Calculated properties

Calculations on CdZnNCl [P3m1] with PET-OMat-S+D3(BJ) (machine-learned potential) yield a modulus of rigidity (Hill average) of 7.91 GPa, a Hill-averaged Young's modulus of 22.48 GPa, a C11 of 82.51 GPa, a C12 of 68.15 GPa, a C13 of 20.42 GPa and a C33 of 64.09 GPa. Calculations on TiMo3 [Pm-3n] with EAM (force field) yield a modulus of rigidity (Hill average) of 110.3 GPa, a Hill-averaged Young's modulus of 284.7 GPa, a C11 of 417.9 GPa, a C12 of 131.7 GPa and a C44 of 92.53 GPa.